DFT results

formula & symmetry & system & functional & remark & surface energy [J/m²] \\
\hline
SbTe3 & Cmcm, No. 63 & (150) slab & r2SCAN+D4 & perhaps lowered by a distortion & 0.1 \\
MgSc2Zr2N5 & I4/mmm, No. 139 & (110) slab & GGA-PBEsol & - & 1.4 \\
copper(II) metavanadate (CuV2O6) & Pbcn, No. 60 & (010) slab & r2SCAN+U+rVV10 & - & 0.7 \\
Hg2NbVO6 & P1 & (10-1) surface & r2SCAN+rVV10 & - & 0.6 \\
PaHf2O2N3 & Cmcm, No. 63 & (100) slab & r²SCAN & - & 1.2 \\
sodium aluminum dioxide (NaAlO2) & Cm, No. 8 & (150) slab & r²SCAN & may be polar & 1.4 \\
Ni6RuZn & I4_1/amd, No. 141 & (001) slab & r²SCAN & - & 2.4 \\
Cu3ZnRuIr3Te16 & R-3, No. 148 & (11-20) slab & r2SCAN+rVV10 & perhaps lowered by a distortion & 0.7 \\